Computed values

compound, case, method, remark, thermodynamic threshold (T = 0 K) [eV]
gas-phase ion-pair formation e⁻ + Cu(nacnac)(PF3) → Cu(PF3)⁻ + nacnac⁺ (rearranged) + e⁻, "nacnac: N,N'-dimethyl-2,4-pentanediiminato", PBE0-D3(BJ)//ωB97X-D3(BJ), not checked against measurements, 7.35
gas-phase dissociative electron attachment e⁻ + ZnCl2(OMe2) → ZnCl2⁻ + Me2O, -, CCSD(T)//ωB97X-D3(BJ), not checked against measurements, -0.20
gas-phase ion-pair formation e⁻ + WCl5(thf) → WCl5⁻ + THF⁺ + e⁻, thf: tetrahydrofuran, PBE0-D3(BJ)//ωB97X-D3(BJ), not checked against measurements, 6.78
the gas-phase ion-pair formation e⁻ + VEt3(OH) → VEt2(OH)⁺ (rearranged) + C2H5⁻ + e⁻, -, B2GP-PLYP-D3(BJ)//ωB97X-D3(BJ), not checked against measurements; spin-contaminated, 8.94